{"formula": "CaCu6Ge2", "sg": "P4/mmm, #123", "case": "wavelength: 555, thickness: 200", "xc": "DFT-PBEsol", "lowest of the three principal plasma energies [eV]": 5.28, "second-largest principal plasma energy ħω_p as a fraction of the largest": 1, "reflectance (555 nm) [%]": 57, "quasi-static Q_LSPR (−ε_1/ε_2) at 555 nm": 0.42, "L* value": 81.1, "color coordinate a*": 2}
{"formula": "Ba4GaI3", "sg": "C2/m, #12", "xc": "r2SCAN+rVV10", "formation energy [eV per atom]": -1.35}